Task: estimate the r2SCAN+rVV10 result for a sheet of InSbGeTe4 in R3m (2 layers) (remark: doubtful).
Answer: ionisation energy 4.47 eV

Task: estimate the PBEsol result for ordered Hf₀.₅Zr₀.₅Zn₂ in Immm.
Answer: θ_D from the mean sound velocity 367.2 K

Q: What does HSE06 give for the (11-20) surface of V4AuSiC2 in P-6m2 (7.3 Å film) (remark: doubtful: it includes the strain energy of another functional's geometry)?
A: The surface energy is 2.75 J/m2.

Task: estimate the PBEsol result for ordered Hf₀.₅Ti₀.₅WO₄ in Imm2.
Answer: softest optical mode frequency at q = 0 (negative if unstable) 84.18 1/cm

Q: What does r2SCAN give for a neutral N vacancy (site 2 of 3) in ScGa3Al2N6 in P-4m2 (48-atom cell) (remark: doubtful: the moment doesn't fit the electron count, so bands are partly filled on this k-mesh)?
A: The net spin magnetic moment per cell is 0.560 μ_B and the maximum local spin moment is 0.050 μ_B.

Q: What does PBEsol give for scandium substituting for hafnium in HfPtNiZn in I4̄m2 (site fraction 1/8)?
A: The density of states within about 0.4 eV of the Fermi energy is 0.437 states/eV per atom.

Q: What does PBEsol give for the (001) Ba₂AgO₄ surface in I4/mmm (6.4 Å slab)?
A: The surface energy is 0.49 J/m2.

Q: What does r2SCAN+SOC give for palladium substituting for gold in Y₂Au in Pnma (site fraction 1/8) (remark: doubtful: it includes the strain energy of another functional's geometry)?
A: The substitution energy E_sub is 0.38 eV.